Computed values

Pd2Ti3Zn (space group P4mm, no. 99) by GGA-PBEsol → transverse speed of sound in a polycrystal 2.464 km/s, elastic Debye temperature 334.0 K
Ag2In2Se3Te3Zn2 (space group P1, no. 1) by PET-OMAD-S (machine-learned potential) → transverse speed of sound in a polycrystal 1.696 km/s, elastic Debye temperature 186.0 K
BIn4P3Sb2 (space group Cm, no. 8) by PET-MAD-S 1.6+D3(BJ) (machine-learned potential) → transverse speed of sound in a polycrystal 2.482 km/s, elastic Debye temperature 281.4 K
Al4Ir4NiPt2Rh (space group I4mm, no. 107) by GGA-PBEsol → transverse speed of sound in a polycrystal 2.530 km/s, elastic Debye temperature 354.6 K